Simulation summary

β-potassium carbonate, boron at the carbon position, doped with 25% boron by PBEsol -> total magnetic moment per cell 0.992 μB, largest on-site spin moment 0.189 μB
HfZrNbN$_3$ (010) surface (Imm2), d$_{slab}$ = 6.8 Å by PBEsol (remark: doubtful: it includes the strain energy of another functional's geometry) -> surface formation energy 1.8 J/m²
LaYTaNbO$_8$ (P2) by MACE-MPA-0 (machine-learned potential) -> formation enthalpy -3.3 eV per atom
BaNa$_2$S$_2$ (11-20) surface (P-3m1), d$_{slab}$ = 9.1 Å by HSE06@PBE -> theoretical E$_g$ 3.4 eV